formula & symmetry & method & result \\
\hline
Ca3Ag2Al9 & Immm & r2SCAN & occupation n_4d per Ag atom 9.7; occupied Ag 4d band center relative to the Fermi level -5.84 eV; occupation n_3p per Al atom 2.5; occupied Al 3p band center relative to the Fermi level -3.01 eV \\
SrMo2Si2C & P4/mmm & r2SCAN & small-sphere absorption in water over the 400–700 nm range 14 μm²/μm³; small-sphere absorption in water over the 700–1350 nm range 4.3 μm²/μm³ \\
NiFe2V & No. 166 & r2SCAN & on-site magnetic moment m_Fe 2.52 μ_B; on-site magnetic moment m_Ni 0.20 μ_B \\
Co2TeSe3 & No. 12 & r2SCAN+rVV10 & average Bader charge of Co 0.42 e; average Bader charge of Te 0.13 e; average Bader charge of Se -0.32 e \\
AgRb4Br5 & No. 79 & r2SCAN+rVV10 & ΔE_f -1.63 eV/atom \\
Y6AlSb2 & P-62m & r2SCAN+rVV10 & modulus of rigidity (G) 36.2 GPa; elastic modulus 91.3 GPa; Poisson ratio (ν) 0.26; crystallographic density D_x 5.27 g/cm³; bulk modulus (K) 62.7 GPa; universal anisotropy index A^U 0.17 \\
PdTl3Na3O8 & No. 166 & r2SCAN & electron effective mass in the ab plane 0.41 m₀; electron mass parallel to the c-axis 0.46 m₀ \\
CsSbO2 & No. 15 & r2SCAN & mean Cs Bader volume 36.5 Å^3; mean Sb Bader volume 25.6 Å^3; mean O Bader volume 16.9 Å^3 \\
C13H17FO3S & No. 4 & HSE06 & computed E_gap 5.08 eV \\
ScI2 & No. 186 & r2SCAN+rVV10 & hyperbolic window width 1.12 eV; average interband contribution to Im(ε) in the 800–2500 nm range 0.74 \\
BaPdS2O8 & No. 12 & r2SCAN & b-axis electron effective mass 0.93 m₀ \\
BiLa3Te2 & No. 65 & r2SCAN+rVV10 & ε′(633 nm) 5.3; dielectric loss factor ε″ at 633 nm wavelength 5.9 \\
AuAg2AsS4 & No. 82 & r2SCAN with spin–orbit coupling & valence-band spin splitting 0.00 meV; linear spin-splitting coefficient for holes 0.15 eV Å; conduction-band spin splitting 10 meV; CB spin-splitting coefficient α 0.86 eV Å \\
HfAu2Zn & P4/mmm & r2SCAN & Drude plasma energy ħΩ_p 6.53 eV; root mean square (RMS) electron velocity on the Fermi surface 8.22 ×10⁵ m/s; λ × ρ_0 9.88 ×10⁻¹⁶ Ω m²; minimum plasma frequency 5.38 eV; largest principal plasma frequency 7.04 eV; ρλ along the most favorable axis 8.44 ×10⁻¹⁶ Ω m² \\
C24H16Cl4I2N4O4Ru2 & No. 2 & r2SCAN+rVV10 & energy above the hull (EAH) 210 meV atom⁻¹; E_coh 5.15 eV/atom; crystallographic density D_x 2.29 g/cm³; ΔE_f with SOC -0.247 eV/atom \\
Hf2NbZn3 & P4/mmm & r2SCAN & computed energy gap including spin-orbit interaction 0.00 eV \\